{"formula": "Fe3Pt", "sg": "I4/mmm", "xc": "r²SCAN", "E_f [eV/atom]": -0.18}